trigonal CaV<sub>2</sub>As<sub>2</sub>(11-20) surface (P-3m1), 5.9 Å thick film / PET-OMat-S (machine-learned potential) / specific surface energy: 0.9 J/m2
rhombohedral Ga<sub>5</sub>P<sub>4</sub>As(11-20) surface (R3m), 7.9 Å thick film / MACE-MPA-0 (machine-learned potential) / specific surface energy: 0.7 J/m2
orthorhombic Zn<sub>3</sub>S<sub>2</sub>Se(100) surface (Imm2), 3.8 Å thick film / PBEsol (remark: doubtful: it includes the strain energy of another functional's geometry) / specific surface energy: 0.5 J/m2
PdNiSi2 (Pmn21), (010) surface, 16.1 Å film / PET-OMAD-S (machine-learned potential) / specific surface energy: 1.8 J/m2
rocksalt lead telluride(001) surface, 12.9 Å thick film / CHGNet 0.3.0 (machine-learned potential) / specific surface energy: 0.1 J/m2
wurtzite indium nitride(11-20) surface, 3.5 Å thick film / PBEsol / specific surface energy: 1.2 J/m2
monoclinic Al<sub>4</sub>GeO<sub>8</sub>(001) surface (C2/m), 7.6 Å thick film / vdW-DF-cx (remark: doubtful: it includes the strain energy of another functional's geometry) / specific surface energy: 1.9 J/m2
monoclinic PbZnS<sub>2</sub>(010) surface (Cm), 7.6 Å thick film / PET-OMAD-S (machine-learned potential) (remark: doubtful: the cells may differ in a second way, such as a distortion that only some of them made, so their differences needn't come from the stated change) / specific surface energy: 0.0 J/m2
orthorhombic TaVH(010) surface (Fdd2), 6.8 Å thick film / PBE / specific surface energy: 1.9 J/m2
α-titanium(0001) surface, 16.2 Å thick film / PBEsol / specific surface energy: 2.2 J/m2; vs measured: Ti (P63/mmc): mean surface energy = 1.7 J/m²
cubic TaOs<sub>2</sub>Al(110) surface (Fm-3m), 4.4 Å thick film / PET-OMAD-S (machine-learned potential) / specific surface energy: 2.8 J/m2
monoclinic BaSnS<sub>2</sub>(010) surface (P2<sub>1</sub>/c), 12.1 Å thick film / PBEsol / specific surface energy: 0.2 J/m2
tetragonal BaSrSi<sub>4</sub>(100) surface (I-4m2), 4.5 Å thick film / PBEsol / specific surface energy: 0.8 J/m2
ilmenite-type MgGeO3 (R-3), (0001) surface, 4.6 Å film / PBE+rVV10L (remark: doubtful: it includes the strain energy of another functional's geometry) / specific surface energy: 1.2 J/m2
alpha-KHF2 (I4/mcm), (100) surface, 11.2 Å film / PET-MAD-S 1.6 (machine-learned potential) / specific surface energy: 0.3 J/m2
tetragonal ZrTaC<sub>2</sub>(110) surface (P4/mmm), 9.2 Å thick film / PBEsol (remark: doubtful: it includes the strain energy of another functional's geometry) / specific surface energy: 1.7 J/m2